Simulation summary

According to r²SCAN+rVV10, Cs₃Rh₂Br₉ (P6₃/mmc) has a Cs 5p orbital occupancy per atom of 6.0, a barycentre of the filled part of the Cs 5p band referenced to the valence band edge Ev of -6.95 eV, a Rh 4d orbital occupancy per atom of 7.8, a barycentre of the filled part of the Rh 4d band referenced to the valence band edge Ev of -1.97 eV, a Br 4p orbital occupancy per atom of 5.4 and a barycentre of the filled part of the Br 4p band referenced to the valence band edge Ev of -2.10 eV. At the r2SCAN level, Sr2Pt4InSn3 (P-4m2) shows a Sn 5s orbital occupancy per atom of 1.5, an occupied Sn 5s band center relative to the Fermi level of -7.79 eV, a Sn 5p orbital occupancy per atom of 2.9 and an occupied Sn 5p band center relative to the Fermi level of -3.32 eV. According to r2SCAN, NiCr₂S₄ (Fd3̄m) has a Ni 3d orbital occupancy per atom of 8.6, an occupied Ni 3d band center relative to the Fermi level of -2.29 eV, a Cr 3d orbital occupancy per atom of 4.7, an occupied Cr 3d band center relative to the Fermi level of -2.46 eV, a S 3p orbital occupancy per atom of 4.7 and an occupied S 3p band center relative to the Fermi level of -3.65 eV. According to r2SCAN, CsTlPbF4 (I4mm) has a Cs 5p orbital occupancy per atom of 5.9, a barycentre of the filled part of the Cs 5p band referenced to the valence band edge Ev of -7.56 eV, a Tl 6s orbital occupancy per atom of 1.9, a barycentre of the filled part of the Tl 6s band referenced to the valence band edge Ev of -3.79 eV, a Tl 6p orbital occupancy per atom of 0.4 and a barycentre of the filled part of the Tl 6p band referenced to the valence band edge Ev of -3.65 eV. According to r2SCAN, double perovskite Ba₂YSbO₆ has a Ba 5p orbital occupancy per atom of 5.9, a barycentre of the filled part of the Ba 5p band referenced to the valence band edge Ev of -10.66 eV, an Y 4d orbital occupancy per atom of 1.4, a barycentre of the filled part of the Y 4d band referenced to the valence band edge Ev of -2.44 eV, a Sb 5s orbital occupancy per atom of 0.7 and a barycentre of the filled part of the Sb 5s band referenced to the valence band edge Ev of -7.22 eV. According to r2SCAN, LaScGa₂Al₂ (P3̄m1) has a Ga 4s orbital occupancy per atom of 1.0, an occupied Ga 4s band center relative to the Fermi level of -7.19 eV, a Ga 4p orbital occupancy per atom of 2.3, an occupied Ga 4p band center relative to the Fermi level of -3.06 eV, an Al 3p orbital occupancy per atom of 2.1 and an occupied Al 3p band center relative to the Fermi level of -3.34 eV. At the r2SCAN level, La₂Pd₃GeSi₄ (P4̄m2) shows a Ge 4s orbital occupancy per atom of 1.4, an occupied Ge 4s band center relative to the Fermi level of -8.87 eV, a Ge 4p orbital occupancy per atom of 2.6, an occupied Ge 4p band center relative to the Fermi level of -4.49 eV, a Si 3p orbital occupancy per atom of 2.7 and an occupied Si 3p band center relative to the Fermi level of -3.50 eV. According to r2SCAN, La₂RhIrAl₄ (Amm2) has a La 5d orbital occupancy per atom of 2.1, an occupied La 5d band center relative to the Fermi level of -2.54 eV, a La 4f orbital occupancy per atom of 0.2, an occupied La 4f band center relative to the Fermi level of -1.81 eV, a Rh 4d orbital occupancy per atom of 8.5 and an occupied Rh 4d band center relative to the Fermi level of -2.93 eV.